Simulation summary

r2SCAN meta-GGA gives the (01-12) surface of dititanium carbide (Ti2C) [P-3m1, #164] an electron work function of 3.6 eV.

r²SCAN+rVV10 predicts that the (01-15) KLa3Te4 surface [R-3m, #166] has an electron work function of 2.8 eV.